## ferroelectric orthorhombic HfO2, Y–Ti defect pair (YHf–TiHf), charge 0, spin 1/2, about C1 symmetry, nucleus: Ti with 7 O at 1.88 to 2.29 Å, part of the defect, 2.15 Å from the atom with the most spin
hybrid DFT (HSE06) results
remark: transition-metal guests' couplings missed their lab check; a lower, rearranged state exists; the electron may be partly the host's own; the orbital term is left out, and may be large
⁴⁷Ti anisotropic hyperfine coupling b (A∥ = a + 2b): -0.25 MHz

## 2H-AlN, Y–Ti defect pair (YAl–TiAl), charge -1, spin 1, about Cs symmetry, nucleus: Ti with 5 N at 2.04 to 2.69 Å, part of the defect and with the most spin
DD-PBE0 on HSE06 geometries results
remark: transition-metal guests' couplings missed their lab check; the orbital term is left out, and may be large
⁴⁷Ti anisotropic hyperfine coupling b (A∥ = a + 2b): -5.41 MHz

## 4H-SiC in P6_3mc, Ti–Mg defect pair (TiSi–MgSi), 4H polytype, charge 0, spin 1, on the quasi-cubic site of Si and the quasi-cubic site of Si, about C1 symmetry, nucleus: Ti with 4 C at 1.91 to 2.03 Å, part of the defect, 4.98 Å from the atom with the most spin
PBEsol on HSE06 geometries results
remark: transition-metal guests' couplings missed their lab check; the ground state is unsure; the orbital term is left out, and may be large
⁴⁷Ti anisotropic hyperfine coupling b (A∥ = a + 2b): 0.30 MHz